We ran r²SCAN ΔSCF on r²SCAN+rVV10 geometries on a surface Cu atom (bonded to H and 9 Cu, and to Si of the adsorbate; level with the adsorbate-free surface's top heavy atom; one of 2 alike) beside intact adsorbed Si2H6 on Cu(111) (clean surface) (1.14 nm⁻² coverage) (remark: its lab check passed, but had no case like this; partly dissociated, with a bond stretched by over 18%; at best metastable, as a reacted form is lower) and found that its Cu 2p3/2 core-electron binding energy (CEBE) from E$_F$ on a scale anchored to one measured line is 933.23 eV, its XPS chemical shift of Cu 2p3/2 from the substrate component is 0.43 eV, its initial-state part of BE(Cu 2p3/2) − BE(substrate Cu 2p3/2) is 0.54 eV and its final-state term of ΔE$_B$(Cu 2p3/2) relative to the substrate peak is -0.11 eV.